{"formula": "otherwise H-covered Si(110)", "case": "band of the Ge-H stretch of GeH3 bonded to Si (mixed with the Si-H stretch of SiH bonded to three Si; one mode per cell) at the reacting site before the step GeH3* → GeH* + H2(g) (at two bonded surface atoms (Si-GeH3 and Si-H)), 1.3 nm² cell", "xc": "r²SCAN+rVV10", "remark": "not checked against measurements; this method's intensities are noisy on Si and Ge, and weak ones by twofold or more", "infrared intensity per cell for polarization perpendicular to the surface [km/mol]": 7.2}
{"formula": "α-cristobalite SiO2(101) with 4.9 single silanols per nm²", "case": "band of the bend of OH bonded to Si (the 3rd highest in wavenumber of 3 such; one mode per cell) at the reacting site after the step O-SiH2I* + H2O → O-SiH2(OH)* + HI (earlier: SiH2I2 binds at O-H and loses I as HI), 1.6 nm² cell", "xc": "DFT-PBEsol", "remark": "not checked against measurements; the product may have lower forms; rough, from few k-points", "in-plane infrared intensity I_x + I_y per cell [km/mol]": 130}